First-principles data

GaTeCl (Pnnm), two-dimensional (2D) nanosheet, 3-layer-thick film by PBE+D3(BJ) → ionization potential 6.5 eV
TiCu4S4(001) (I-42m), 21.4 Å thick film by GGA-PBEsol (remark: doubtful: it includes the strain energy of another functional's geometry) → surface energy 0.3 J/m2
In2SeS (P-3m1), sheet, 1 layer by PBE+D3(BJ) → mean distance to the nearest neighbour 2.597 Å, height between the outermost atoms 5.287 Å, lattice constant a 3.944 Å
cubic InN(110), 7.1 Å thick film by DFT-LDA → calculated smallest direct gap 0.783 eV [measured: bulk InN (zincblende, F-43m): band gap 0.61 eV (direct)]
ordered W0.5Mo0.5Se2 (Pmma), two-dimensional (2D) nanosheet, 4-layer-thick film by PBE+D3(BJ) → mean distance to the nearest neighbour 2.530 Å, height between the outermost atoms 22.55 Å, mean spacing of the layers 6.395 Å
NiLaSi(110) (I41md), 5.9 Å thick film by GGA-PBE → mean distance to the nearest neighbour 2.490 Å, distance between the film's outermost nuclei 4.250 Å, shortest distance between two atoms 2.245 Å
CdI2-type HfS2 by PBE+D3(BJ) → volume 22 Å³/atom
orthorhombic NiSi(001) (Pnma), 8.4 Å thick film by GGA-PBE → mean distance to the nearest neighbour 2.283 Å, distance between the film's outermost nuclei 7.183 Å, shortest distance between two atoms 2.262 Å
Zn2HgCdCl8, two-dimensional (2D) nanosheet by r²SCAN → ionization potential 7.9 eV
diamond-cubic Ge(001) (Fd-3m), 8.6-Å-thick slab passivated with hydrogen by GGA-PBE → surface energy relative to the bulk and H2 molecules 0.606 J/m²
ordered TlCl0.5I0.5 (Amm2), two-dimensional (2D) nanosheet, 1L by rev-vdW-DF2 (remark: doubtful) → ionization potential 5.1 eV
ordered CdSe0.5Te0.5(11-20) (P3m1), 9.1 Å thick film by HSE06@PBE → electron affinity 4.0 eV